DFT results

PBEsol gives TaC (F-43m) (remark: without LO-TO splitting) a highest-frequency Γ mode without LO–TO splitting of 654 cm⁻¹.